ZrIrCu (space group Cmcm, no. 63), 10 GPa | hybrid DFT (HSE06) | computed electronic band gap: 0.00 eV
Er2In2S (space group R-3m, no. 166) | hybrid DFT (HSE06) | computed electronic band gap: 0.00 eV
L10 VIr (space group P4/mmm, no. 123), under biaxial strain of +1% in the (100) plane | GW (G0W0@PBE) | computed electronic band gap: 0.00 eV
Mg2La3Zn (space group Cmmm) | hybrid DFT (HSE06) | computed electronic band gap: 0.00 eV
GeSe (space group R-3m) | B3PW91 | computed electronic band gap: 0.67 eV [experiment: GeSe (orthorhombic, Pnma): band gap 1.16 eV]
Rb4Au4Se2TeS (space group Imm2) | WC | computed electronic band gap: 1.80 eV
Ba2SrAs2 (space group P-3m1, no. 164) | hybrid DFT (HSE06) | computed electronic band gap: 0.95 eV
ordered Cd0.5Hg0.5Se0.5Te0.5 (space group Pm, no. 6), +1.6% [001] uniaxial strain, lateral dimensions fixed | DFT-PBEsol | computed electronic band gap: 0.00 eV